ordered MoS₀.₂₅Se₁.₇₅ (#156) (biaxial ε∥ = +1%, (0001) plane) was studied in PET-OMat-S+D3(BJ) (machine-learned potential), where its strain-induced change in total energy equals 2.660 meV atom⁻¹ and its mean in-plane stress (negative in compression) equals 2.138 GPa.
zinc-blende ZnS (biaxial ε∥ = -1%, (111) plane) was studied in r2SCAN meta-GGA, where its strain-induced change in total energy equals 2.144 meV atom⁻¹ and its mean in-plane stress (negative in compression) equals -1.666 GPa.
SiGe (Imm2) (+1.6% uniaxial strain along [100]) was studied in Tersoff (force field), where its strain-induced change in total energy equals 2.437 meV atom⁻¹ and its longitudinal stress in uniaxial tension (+) or compression (−) equals 2.302 GPa.
Within MEAM (force field), PdCo₄ (#63) (under uniaxial strain of +3% in the [100] direction) is found to have a strain-induced change in total energy of 9.391 meV atom⁻¹ and a longitudinal stress in uniaxial tension (+) or compression (−) of 8.043 GPa.
α-Si₃N₄ (under uniaxial strain of -1% in the [11̄00] direction) was studied in SevenNet-0 (machine-learned potential), where its strain-induced change in total energy equals 1.079 meV atom⁻¹ and its longitudinal stress in uniaxial tension (+) or compression (−) equals -3.217 GPa.
ordered AlP₀.₅Sb₀.₅ (#160) (under uniaxial strain of -2% in the [0001] direction) was studied in PET-MAD-S 1.6+D3(BJ) (machine-learned potential), where its strain-induced change in total energy equals 3.532 meV atom⁻¹ and its longitudinal stress in uniaxial tension (+) or compression (−) equals -2.294 GPa.
W3GeSi5 (Cm) (+1.5% uniaxial strain along [010]) was studied in DFT (PBEsol), where its strain-induced change in total energy equals 4.172 meV atom⁻¹ and its longitudinal stress in uniaxial tension (+) or compression (−) equals 6.496 GPa.
TiGeN₂O (#8) (applied [001]–[010] shear of +4.5%) was studied in PET-MAD-S 1.6 (machine-learned potential), where its strain-induced change in total energy equals 2.649 meV atom⁻¹ and its shear stress equals 1.352 GPa.
Within rigid-ion Morse (force field), BaSrZr2O6 (Pmm2) (+1.2% uniaxial strain along [001]) (remark: doubtful) is found to have a strain-induced change in total energy of 2.238 meV atom⁻¹ and a longitudinal stress in uniaxial tension (+) or compression (−) of 4.013 GPa.
Within DFT (PBEsol), SiC₇ (#215) (biaxial ε∥ = +2.4%, (001) plane) is found to have a strain-induced change in total energy of 18.62 meV atom⁻¹ and a mean in-plane stress (negative in compression) of 18.02 GPa.
ZrSiC2 (P3m1) (+1% biaxial strain in the (0001) plane) was studied in DFT (PBEsol), where its strain-induced change in total energy equals 2.360 meV atom⁻¹ and its mean in-plane stress (negative in compression) equals 3.010 GPa.
Within DFT (PBE), Ni2Cu3 (C2/m) (+0.75% biaxial strain in the (100) plane) is found to have a strain-induced change in total energy of 1.062 meV atom⁻¹ and a mean in-plane stress (negative in compression) of 1.928 GPa.
An atomically thin sheet of ordered WSe₀.₅Te₁.₅ (in-plane uniaxial ε = +1.5%, ⊥ shortest lattice translation) was studied in PET-OMat-S (machine-learned potential), where its strain-induced change in total energy equals 1.970 meV atom⁻¹ and its uniaxial membrane stress (negative in compression) equals 1.180 N/m.
ZnSnBi2 (R3m) (+4.5% shear strain between [11-20] and [0001]) was studied in PET-MAD-S 1.6 (machine-learned potential), where its strain-induced change in total energy equals 2.811 meV atom⁻¹ and its shear stress equals 0.580 GPa.
Within DFT-LDA, SnGe₂Se₃ (#12) (biaxial ε∥ = +0.75%, (010) plane) is found to have a strain-induced change in total energy of 1.065 meV atom⁻¹ and a mean in-plane stress (negative in compression) of 0.984 GPa.
Within SevenNet-l3i5 (machine-learned potential), V₃Nb₃As₂ (#155) (under uniaxial strain of +0.8% in the [112̄0] direction) is found to have a strain-induced change in total energy of 0.588 meV atom⁻¹ and a longitudinal stress in uniaxial tension (+) or compression (−) of 1.560 GPa.
Within DFT (PBEsol), NbTaO₅ (#26) (under uniaxial strain of -4.5% in the [100] direction) (remark: doubtful) is found to have a strain-induced change in total energy of 24.69 meV atom⁻¹.
ordered Ti₃In₀.₅Al₀.₅C (#123) (applied [001]–[100] shear of +4.5%) was studied in PET-OMAD-S (machine-learned potential), where its strain-induced change in total energy equals 6.570 meV atom⁻¹ and its shear stress equals 3.307 GPa.
Ga₂NP (#156) (biaxial ε∥ = -4.5%, (0001) plane) was studied in PET-OMat-S (machine-learned potential), where its strain-induced change in total energy equals 43.51 meV atom⁻¹ and its mean in-plane stress (negative in compression) equals -10.01 GPa.
SnSi₂O₆ (#21) (biaxial ε∥ = +1.5%, (001) plane) was studied in PET-OMat-S (machine-learned potential), where its strain-induced change in total energy equals 2.127 meV atom⁻¹ and its mean in-plane stress (negative in compression) equals 1.422 GPa.
SnSi4C5 (P3m1) (-1% uniaxial strain along [0001]) was studied in GFN1-xTB (tight binding), where its strain-induced change in total energy equals 1.446 meV atom⁻¹ and its longitudinal stress in uniaxial tension (+) or compression (−) equals -4.002 GPa.
Within r2SCAN meta-GGA, ordered CsAl₀.₅Ga₀.₅S₂ (#5) (biaxial ε∥ = +2.4%, (001) plane) is found to have a strain-induced change in total energy of 2.666 meV atom⁻¹ and a mean in-plane stress (negative in compression) of 0.619 GPa.
InAlPSb (Pmm2) (+1.5% biaxial strain in the (010) plane, other dimensions held) was studied in r2SCAN meta-GGA, where its strain-induced change in total energy equals 5.450 meV atom⁻¹ and its mean in-plane stress (negative in compression) equals 2.080 GPa.
MgSiO₃ (#161) (under uniaxial strain of -3% in the [0001] direction) was studied in MACE-MPA-0 (machine-learned potential), where its strain-induced change in total energy equals 8.538 meV atom⁻¹ and its longitudinal stress in uniaxial tension (+) or compression (−) equals -10.67 GPa.
Pt3NiSi4 (Pm) (-1% biaxial strain in the (001) plane) was studied in MACE-MPA-0 (machine-learned potential), where its strain-induced change in total energy equals 2.259 meV atom⁻¹ and its mean in-plane stress (negative in compression) equals -2.531 GPa.
ZnHg₂Te₃ (#5) (under uniaxial strain of +1% in the [100] direction) was studied in DFT (PBE), where its strain-induced change in total energy equals 0.284 meV atom⁻¹ and its longitudinal stress in uniaxial tension (+) or compression (−) equals 0.288 GPa.
Within DFT (PBE), NbAlPb₂O₆ (#123) (biaxial ε∥ = +2%, (001) plane) is found to have a strain-induced change in total energy of 8.893 meV atom⁻¹ and a mean in-plane stress (negative in compression) of 5.761 GPa.
GaIn₃N₃As (#156) (applied [0001]–[112̄0] shear of +3%) was studied in DFT (PBEsol), where its strain-induced change in total energy equals 0.873 meV atom⁻¹ and its shear stress equals 0.643 GPa.
AgYCs₂F₆ (#225) (biaxial ε∥ = +1.5%, (110) plane) was studied in DFT (PBE), where its strain-induced change in total energy equals 1.220 meV atom⁻¹ and its mean in-plane stress (negative in compression) equals 0.635 GPa.
cubic SnSrO₃ (under uniaxial strain of -1% in the [001] direction) was studied in rev-vdW-DF2, where its strain-induced change in total energy equals 1.073 meV atom⁻¹ and its longitudinal stress in uniaxial tension (+) or compression (−) equals -2.485 GPa.
Within rVV10, an atomically thin sheet of PtSSe (under an in-plane biaxial strain of +0.8%) is found to have a strain-induced change in total energy of 1.387 meV atom⁻¹ and an average in-plane stress (tensile positive) of 0.740 N/m.
NiPtCoFe (#47) (under uniaxial strain of +0.75% in the [010] direction) was studied in EAM (force field), where its strain-induced change in total energy equals 0.152 meV atom⁻¹ and its longitudinal stress in uniaxial tension (+) or compression (−) equals 0.550 GPa.